DFT results

Formula  Symmetry  System  Functional  Remark  Result
monoclinic zirconium(IV) oxide  -  pair made of a nitrogen-for-oxygen substitution and a nitrogen-for-oxygen substitution, charge +2, spin 1, on the O site with 3 Zr at a mean 2.09 Å and the O site with 3 Zr at a mean 2.09 Å, about C1 symmetry  PBEsol on HSE06 geometries  the ground state is unsure  N↑ − N↓ summed over all N atoms 1.46 electrons; N↑ − N↓ summed over all O atoms 0.26 electrons; N↑ − N↓ summed over all Zr atoms 0.28 electrons
the aqueous cleavage of the Si-O bond of Si(OH)3-OC(O)CH3 (a cluster model of deposited SiO2) by H3PO4  -  3 further explicit waters, etchant at 1 mol/L, associative path  ωB97M-V/SMD//B3LYP-D4  this method missed its lab check  electronic complexation energy (reactant complex minus separated reactants) -59.8 kJ/mol; ΔE‡_el (separated reactants → TS1, Si-O bond formation) -38.6 kJ/mol; Eel(adduct intermediate) − Eel(separated reactants) -47.8 kJ/mol; Eel(TS2, Si–O breaking and 2 H transfers) − Eel(separated reactants) -36.4 kJ/mol; Eel(product complex) − Eel(separated reactants) -79.5 kJ/mol
ordered Hf₀.₅Zr₀.₅O₂  Pc, No. 7  pair made of a gallium-for-hafnium substitution and a titanium-for-hafnium substitution, an ordered alloy, in its lowest form at each charge  DD-r²SCAN  the pair may not be bound; its two charges lie on unlike sites or axes; not checked against measurements  double acceptor level (1-/2-) above Ev 4.28 eV; pressure coefficient of ε(-1/-2) − EV 17 meV/GPa; pressure coefficient of the energy separation from the (-1/-2) level up to the CBM -3 meV/GPa
α-cristobalite SiO₂(101) with a single-silanol surface concentration of 4.9 × 10¹⁴ cm⁻²  -  reaction O-BCl(OH)* + H2O → O-B(OH)2* + HCl (co-reactant's ligand exchange; following O-H* + BCl3 → O-BCl2* + HCl and then O-BCl2* + H2O → O-BCl(OH)* + HCl; the grafted B is bonded to one O of the surface), 1.63 nm² cell  RPBE//r²SCAN+rVV10  r2SCAN+rVV10 missed its lab check on barriers  barrier height ΔE‡ referenced to the adsorbed reactant state 0.64 eV; E(TS) − E(separated reactants) 0.25 eV; Ea,rev (from adsorbed products) 0.72 eV; overall energy barrier including desorption (largest rise from any state to a subsequent one) 0.64 eV
amorphous In-Ga oxide (In:Ga = 2:1)  -  14 O atoms (those within 4 Å of the defect) at an O vacancy holding one H (charge -1; as H on metal; the missing O was bonded to 2 In and 2 Ga; nearest metals In at 1.6 Å, In at 2.0 Å, Ga at 2.2 Å, Ga at 3.0 Å and Ga at 3.3 Å)  r²SCAN  not checked against measurements; a learned potential made the glass; it may ionize in a larger cell; metals trap two of the electrons, and in HSE06 such forms are almost never as stable as charge +1; includes a lasting rearrangement of the glass; without the cell's charged background, about 0.2 eV higher per unit of positive charge  site-averaged initial-state O 1s CLBE shift relative to the same sites without the defect -0.14 eV
aqueous cleavage of the Si-O bond of Si(C(CH3)3)(CH3)2-OSiH3 (a cluster model of a silylated oxide or low-k film) by water (helped by H3PO4)  -  3 further explicit waters, etchant at 1 mol/L, direct path with no adduct  LC-ωPBE-D3(BJ)/SMD//B3LYP-D4  this method missed its lab check  free energy of the pre-reaction complex with respect to the isolated reactants at 25 °C 21.1 kJ/mol; free-energy barrier from the separated reactants for forming one Si–O bond and cleaving another Si–O bond with 2 hydrogen transfers at 25 °C 124.6 kJ/mol; ΔG(separated reactants → product complex) at 25 °C 35.9 kJ/mol
H/InN(0001̄)  -  reaction Mg(C5H5)2(g) + H* → MgC5H5* + C5H6(g) (exchange with a surface group; the molecule's C atom bonds to the surface group's H atom, and the rest of the molecule stays on the surface) at a surface N atom, H on three top atoms in four, 1.30 nm² cell  r²SCAN+rVV10  -  change in the pre-reaction adsorption energy on including ZPE -0.01 eV; ZPE correction to the reaction energy, separated reactants → separated products -0.05 eV
β-trisilicon tetranitride  -  pair made of a carbon-for-nitrogen substitution and a carbon-for-silicon substitution, in its lowest form at each charge  HSE  the supercell may bias an open shell's anisotropy; not checked against measurements  lowest principal elastic dipole moment at charge 0 (positive sign: defect expands the lattice) -17.9 eV; intermediate eigenvalue of the elastic dipole tensor in charge state 0 (positive for lattice expansion) -11.1 eV; largest principal value of the elastic dipole tensor in charge state 0 (positive for lattice expansion) -7.8 eV
the aqueous oxidation of the Si-Si bond of SiH(SiH3)2-SiH3 (a cluster model of silicon) by H2O2  -  6 further explicit waters, etchant at 1 mol/L, multistep oxidation  LC-ωPBE-D3(BJ)/SMD//B3LYP-D4  this method missed its lab check  Gibbs energy of activation at 25 °C taken as the largest increase from the reactants or any preceding minimum 144.3 kJ/mol; common logarithm of the transition-state theory (TST) rate per bond per second in 1 molar etchant at 25 °C -12.5
wurtzite AlN  P63mc  B on Al's site next to Ga on Al's site, charge +1, spin 1/2, about C1 symmetry, nucleus: Al with 4 N at 1.87 to 1.90 Å, 1.9 Å from the atom with the most spin  r²SCAN on HSE06 geometries  the isotropic part lacks core polarization  isotropic ²⁷Al HFCC -25.4 MHz; ²⁷Al anisotropic hyperfine constant b (A∥ = a + 2b) 1.18 MHz
CH3CH(CH3)OH adsorbed on Ru(0001) precovered with 5.9 CH3 per nm²  -  1.02 nm² cell  r²SCAN+rVV10//rev-vdW-DF2  the same calculation in rev-vdW-DF2 missed its lab check on clean surfaces  adsorption energy ΔE_ads (exothermic negative) -0.70 eV; ΔE_ads relative to the clean surface (positive = weaker adsorption) 0.40 eV
amorphous gallium zinc oxide with an atomic Ga:Zn ratio of 1:2  -  Ga atom (bonded to 4 O at 1.83 to 1.92 Å), defect-free, quenched sample 7  LAK on r²SCAN geometries  such values missed their lab check; a learned potential made the glass  C_Q(⁷¹Ga) 16.0 MHz
2H-moly disulfide  P6₃/mmc, No. 194  pair made of a titanium-for-molybdenum substitution and the hydrogen interstitial, 2H polytype, at the measured lattice, charge -1, Cs symmetry  r²SCAN  the structure may be metastable in r2SCAN  H–S bond length at the defect 1.355 angstrom; total magnetic moment (spin contribution) 0 μ_B
C₂H₅* → CH₃CH* + H* over the clean Al-terminated D023-ZrAl₃(110) surface  -  -  harmonic transition-state theory on rev-vdW-DF2  this method missed its lab check on barriers  log10 k_fwd (s⁻¹) at 200 °C 0.8; log10 k_fwd (s⁻¹) at 300 °C 2.8; log10 k_fwd (s⁻¹) at 400 °C 4.3; log10 of the reverse rate coefficient in s⁻¹ per surface site at 300 °C, for unit coverages of the reacting species 1.5
zinc blende ZnSe  -  aluminum-for-zinc substitution, in its lowest form at each charge  DD-r²SCAN  not checked against measurements  relaxation volume for q = +1, EF at the VBM 3.5 Å3; relaxation volume ΔV_rel of the +1 charge state, Fermi energy at the conduction band edge 14.7 Å3; dΔE_f/dε for (001) in-plane biaxial strain (positive in tension), q = +1, εF = 0 at the VBM -12 meV/%; strain sensitivity of the charged-state formation energy at the VBM, q = +1, uniaxial tensile stress along [110], signed per unit tensile strain -6 meV/%
complex of Ta(C₂H₅)(CH₃O)₄ with Zn(C₂H₅)(CH₃O) formed when Ta(CH₃O)₅ and Zn(C₂H₅)₂ exchange ligands in the gas phase  -  singlet  PW6B95-D3(BJ)//ωB97X-D3(BJ)  not checked against measurements  enthalpy minus the summed enthalpies of the isolated reactants, all at 298 K -73.0 kJ/mol